First-principles data

compound, space group, system, method, remark, formation energy [eV]
Ag3Al4, R3, "neutral Al-on-Ag antisite, 28-atom cell, Al-rich", r2SCAN+SOC, doubtful: it includes the strain energy of another functional's geometry, 0.11
cadmium tin selenide Cd4SnSe5, C2/m, "neutral Cd vacancy (site 1 of 2), 30-atom cell, from the pure elements", HSE06, doubtful: it includes the strain energy of another functional's geometry, 1.47